HCl-dosed hydroxylated monoclinic HfO2(-111) slab with 2.3 terminal and 2.3 bridging OH nm⁻² and 0.8 HCl nm⁻², recoil ejection of HfCl from the surface, kick along the outward normal to the group HfCl as a whole, which has 6 Hf-O bonds to the surface and whose Hf lies 2.41 Å below the highest atom, 1.31 nm² cell at 0 K by r²SCAN molecular dynamics (remark: not checked against measurements; may be off, as the trajectory didn't conserve energy well; it passes close to another atom; the threshold for a recoil of one of its atoms alone could be quite different) -> threshold recoil energy at which the Hf leaves as HfClO(OH) 14.5 eV
Si [Fd-3m], interstitial Li at the Lomer edge dislocation, Burgers vector 1/2⟨110⟩, line along ⟨110⟩, glide plane (001), core structure: 5/7 ring, one defect per 15.4 Å of line by r2SCAN meta-GGA (remark: this method missed its lab check; the crystal between the cell's cores is strongly sheared) -> defect–dislocation interaction energy, attraction counted as positive, Fermi energy 0.21 eV above the valence band edge 0.41 eV, defect–dislocation interaction energy, attraction counted as positive, Fermi energy 0.54 eV above the valence band edge 0.41 eV
pseudomorphic Al0.25Ga0.75N on GaN(0001), N atom (bonded to 4 Ga at 1.92 to 1.97 Å; 3.2 Å from the defect's centre; 6.1 Å into the GaN from the interface at the N face (000-1) of GaN) at an N vacancy (charge -1; 6.2 Å into the GaN from the interface at the N face (000-1) of GaN) in a stack by HSE06 ΔSCF (remark: atoms' shifts narrowly missed their lab check; one small model of the interface; the alloy is an ordered stand-in) -> N 1s core-level shift relative to the mean binding energy inside defect-free GaN -0.62 eV
InP (indium monophosphide) [F-43m, No. 216], ordered alloy with C on 1 of 8 In sites, neutral In7CP8 cell of symmetry R3m, in tension along [111], other stresses relaxed by r2SCAN meta-GGA (remark: the cell distorts with no load, and only one orientation of that was followed) -> minimum In–P distance at maximum stress among atoms that are neighbors in the unstrained crystal 2.45 Å, maximum In–P bond length at peak stress (bonds as defined in the unstrained crystal) 2.97 Å, minimum C–P distance at maximum stress among atoms that are neighbors in the unstrained crystal 1.84 Å, maximum C–P bond length at peak stress (bonds as defined in the unstrained crystal) 1.84 Å